First-principles data

K2FeO3 [Cmcm]
functional: r2SCAN+U
density ρ: 3.30 g/cm3
energy relative to competing phases: 22 meV atom⁻¹